HSE06 hybrid DFT run on wurtzite GaN (P6_3mc), Mn_Ga-Zn_Ga complex, charge +1, spin 1, about Cs symmetry, nucleus: Mn with 4 N at 1.75 to 1.83 Å, part of the defect and with the most spin (remark: not checked against measurements) finished: C_Q(⁵⁵Mn) = 9.66 MHz, asymmetry of the EFG tensor = 0.51